Calculated properties

Q: What does SOGGA give for tetragonal CdHgZn2Te4 (space group No. 111)?
A: The lowest zone-centre optic mode frequency (negative when imaginary) is 23.36 cm-1.

Q: What does HSE06 give for rhombohedral AgAl4 (space group No. 166) (-2% uniaxial strain along [11-20])?
A: The lowest zone-centre optic mode frequency (negative when imaginary) is 70.17 cm-1.

Task: estimate the LDA result for tetragonal Ta2Pb (space group No. 139).
Answer: lowest zone-centre optic mode frequency (negative when imaginary) 121.9 cm-1

Q: What does PET-OMAD-S (machine-learned potential) give for lithium niobate-type MgTiO3?
A: The lowest zone-centre optic mode frequency (negative when imaginary) is 227.5 cm-1, the directionally averaged lattice thermal conductivity κ_L at room temperature is 10.94 W/m·K, the phonon thermal conductivity perpendicular to the c-axis at room temperature is 11.03 W/m·K, the κ_L along the c axis at room temperature is 10.77 W/m·K and the isotropic average of the lattice thermal conductivity tensor at room temperature in the absence of isotopic disorder is 11.05 W/m·K.
Measurements on MgTiO3 (R-3) find a thermal conductivity of 6.7 W/(m K) (ceramic, 298 K, 1.7% porosity) and a thermal conductivity of 7.53 W/(m K) (commercial dielectric ceramic grade).